Calculated properties

## the gas-phase ligand exchange MoF5 + Al(CH3)3 → Mo(CH3)F4 + Al(CH3)2F
ωB97X-D3(BJ) results
length of the newly formed Mo–C bond in the first product: 2.05 Å
Mo-C Mayer BO (bond formed, product 1): 1.17
Hirshfeld charge of Mo in the first product: 0.96 e
length of the newly formed Al–F bond in the second product: 1.67 Å
Mayer bond order between the newly bonded Al and F atoms in the second product: 1.06
charge on the aluminum centre in the second product by Hirshfeld partitioning: 0.65 e

## gaseous Mo(CO), name: carbonylmolybdenum
ωB97X-D3(BJ) results
molybdenum–carbon distance: 1.933 Å

## gaseous MoMeCl2, name: dichloro(methyl)molybdenum
ωB97X-D3(BJ) results
molybdenum–carbon distance: 2.075 Å
Mo–Cl distance (center to ligand): 2.256 Å
min ∠C-Mo-Cl: 115 deg
largest angle subtended at Mo by C and Cl: 116 deg
Cl–Mo–Cl interatomic angle: 127 deg

## transition state of the gas-phase protolysis MoH2Cp2 + CH3OH → MoH2(CH3O)Cp + CpH, singlet path
ωB97X-D3(BJ) results
distance between the Mo and C atoms of the bond being broken: 2.17 Å
bond order (Mayer) of the Mo–C bond undergoing cleavage: 1.93
distance between the H and O atoms of the bond being broken: 1.27 Å
bond order (Mayer) of the H–O bond undergoing cleavage: 0.36
length of the forming Mo–O bond: 2.10 Å
Mayer bond order of the forming Mo-O bond: 0.50

## reactant complex of the gas-phase ligand exchange MoHCp(CO)3 + AlH3 → MoH2(CO)3 + AlH2Cp, singlet
ωB97X-D3(BJ) results
r(Mo–C) of the scissile bond: 2.29 Å
molybdenum-carbon bond order from Mayer analysis for the bond that the reaction breaks: 2.18
r(Al–H) of the scissile bond: 1.60 Å
aluminum-hydrogen bond order from Mayer analysis for the bond that the reaction breaks: 0.94
Mo–H separation for the bond created by the reaction: 3.54 Å
Mayer bond index of the Mo-H bond that the reaction creates: 0.00

## gaseous Mo(C6H6)⁺, doublet, cation of: (benzene)molybdenum
ωB97X-D3(BJ) results
Mo–C distance (center to ligand): 2.161 Å

## transition state of the gas-phase ligand exchange MoCp(CO)2(NO) + AlH3 → MoH(CO)2(NO) + AlH2Cp, singlet path, step 1 of 2
ωB97X-D3(BJ) results
r(Mo–C) of the scissile bond: 2.40 Å
molybdenum-carbon bond order from Mayer analysis for the bond that the reaction breaks: 1.37
r(Al–H) of the scissile bond: 1.60 Å
aluminum-hydrogen bond order from Mayer analysis for the bond that the reaction breaks: 0.72
Mo–H separation for the bond created by the reaction: 2.37 Å
Mayer bond index of the Mo-H bond that the reaction creates: 0.17

## gas-phase ligand exchange Mo(CH2CHCH2)Cp(CO)2 + AlCl3 → Mo(CH2CHCH2)Cl(CO)2 + AlCpCl2
ωB97X-D3(BJ) results
first reactant's reacting Mo–C bond length: 2.29 Å
Mayer bond order of the first reactant's reacting molybdenum–carbon bond: 1.94
net charge on the Mo atom in reactant 1 by Hirshfeld partitioning: 0.38 e
d(Al–Cl) of the reacting bond in the second reactant: 2.07 Å
Mayer bond index for the Al-Cl bond that reacts in the second reactant: 1.27
q_Hirshfeld(Al) in reactant 2: 0.54 e